{"compound": "NH4Na2Tl3Be2InAlF14", "space_group": "P1", "method": "r²SCAN+rVV10", "total magnetic moment per atom [μ_B/atom]": 0.00}
{"compound": "Tl2Ga3Al3Te10", "space_group": "R32", "method": "DFT-HSE06", "calculated band gap [eV]": 1.43}
{"compound": "LaPd2Cd3", "space_group": "P6/mmm", "method": "DFT-PBEsol", "total magnetic moment per atom [μ_B/atom]": 0.00}
{"compound": "W2IrB2", "space_group": "Immm", "method": "r²SCAN, with independent particles", "film k at 193 nm": 2.26, "n (film, λ = 193 nm)": 2.11, "film thickness required to reach an optical density of 3 at 193 nm [nm]": 46}